Calculated properties

HLE17 predicts that Sn3SiS4Se4 in P2/m has a calculated bandgap of 1.1 eV.

PET-OMat-S (machine-learned potential) gives V2Si5C7 in R3m a lowest Γ-point phonon frequency excluding acoustic modes (imaginary reported as negative) of 76.06 cm^-1.

r2SCAN0 gives Cd2Pb3Sn3S8 in Pmm2 a calculated direct band gap of 0.857 eV.

HSE03 predicts that Ti4PdPtNi2Si4 in Pm (lattice parameters set to Hf4PdPtNi2Si4 values) has a calculated bandgap of 0.8 eV.